With HSE06-D3(BJ)//r2SCAN+rVV10, we obtain for the reaction [CHO2]* + HfCp(NMe2)3 → NMe2* + [CHO2]Hf(C5H5)(NMe2)2 (HfCp(NMe2)3 = (cyclopentadienyl)tris(dimethylamido)hafnium) at a full inhibitor layer of HCOOH (bound by HCOOH + OH* → CHO2* + H2O; 4.1 per nm²) on a-SiO₂ with a surface OH coverage of 4.1 per nm² (1.45 nm² periodic slab model) (remark: not checked against measurements; one patch of a glass that a learned potential made; the slab has a lower form) a transition-state energy relative to the separated reactants of 0.99 eV, a barrier height measured from the adsorbed state of 1.68 eV, a ΔE, separated reactants → adsorbed products of -0.11 eV and an energy of the separated products relative to the separated reactants of -0.63 eV.
Calculations on an In atom (neighbours O at 2.03, 2.17, 2.25 and 2.33 Å; nearest metal In at 2.99 Å; 2.25 Å from the defect) with the most spin in its sphere at an O vacancy holding one H (charge 0; as H on metal; the missing O was bonded to 2 In and 2 Zn; nearest metals In at 1.8 Å, In at 2.2 Å, Zn at 2.3 Å, Zn at 2.5 Å and Ga at 4.0 Å) in low-density amorphous structure of InGaZnO₄ at 5.24 grams per cubic centimetre with DFT (r2SCAN) (remark: not checked against measurements; a learned potential made the glass; this method's Ga and In couplings were 30 to 70% too small in two measured radicals; the isotropic part lacks core polarization; this form is never the stable one in HSE06) yield an a_iso(¹¹⁵In) of 4103 MHz, a ¹¹⁵In hyperfine coupling tensor principal component (smallest in magnitude) of 4029 MHz, a principal hyperfine parameter A_ii of ¹¹⁵In (second largest in magnitude) of 4038 MHz and a largest-magnitude principal value of the ¹¹⁵In hyperfine tensor of 4241 MHz.
Calculations on F-substituted m-HfO₂(1̄11), initially bare, with 3.1 O per nm² removed and 2 F added for each (in-plane supercell area: 1.31 nm2) with r2SCAN+rVV10 yield an average Bader charge, before surface modification, on surface Hf atoms that receive 1 added F of 2.69 e, a mean net atomic charge (Bader) after modification, surface Hf with 1 added F neighbors of 2.74 e, a pre-modification average Hf–O back-bond distance (bonds that remain unbroken) at surface Hf sites that bind 1 added F of 2.165 Å and an avg. Hf-O back bond length, modified surface, intact bonds, surface Hf with 1 added F of 2.146 Å.
With r2SCAN + a Boltzmann size-effect model, we obtain for D0a AlCu₃ (top surface (001), transport within that plane at right angles to [100], monocrystalline, completely diffuse boundary scattering, cell chosen with a < b) (remark: not checked against measurements; its bulk resistivity comes from a calculation that missed its lab check) a 295 K resistivity of a 5 nm-thick film of 9.74 μΩ·cm, a 295 K resistivity of a 10 nm-thick film of 7.78 μΩ·cm and a 295 K resistivity of a 20 nm-thick film of 6.57 μΩ·cm.